Computed values

1. Ag<sub>2</sub>AsPSe<sub>4</sub> (P1), n-type carriers: r²SCAN + SOC thermopower at room temperature for a doping level of 1e+18 cm⁻³ -483 μV/K, thermopower at room temperature for a doping level of 1e+19 cm⁻³ -298 μV/K, thermopower at room temperature for a doping level of 1e+20 cm⁻³ -168 μV/K, thermopower at room temperature for a doping level of 1e+21 cm⁻³ -69 μV/K